Calculated properties

rhombohedral KUBr6 in R-3 by r²SCAN+rVV10 -> formation energy -1.59 eV/atom
monoclinic Y4N2Te2S (11-1) surface in C2/m by r²SCAN+rVV10 -> surface energy 0.93 J/m2
cubic ScIr3B (100) surface in Pm-3m by r²SCAN+rVV10 -> surface energy 2.48 J/m2
rhombohedral BaGdO2 (10-14) surface in R-3m by r²SCAN+rVV10 -> work function 2.76 eV
trigonal RbAu3Se2 (21-30) surface in P-3m1 by r²SCAN -> surface energy 0.25 J/m2
MgTa2O6 in P42/mnm, (110) surface by r²SCAN -> surface energy 1.07 J/m2
monoclinic GeSiTe3 in P2_1/c by HSE06 -> calculated band gap 1.70 eV
orthorhombic Dy2FeAsO7 in Imma by r²SCAN+U -> formation energy -2.75 eV/atom